According to GGA-PBEsol, substitutional Mo on the Zn site (MoZn) in ZnO (net charge +4 e) (remark: rough, as a distortion around the defect is nearly unstable) has a radial force constant of the shortest Mo–O pair of 28.8 eV/Å² and a bond-stretching force constant between molybdenum and each of its 2nd to 4th closest oxygen atoms of 27.1 eV/Å².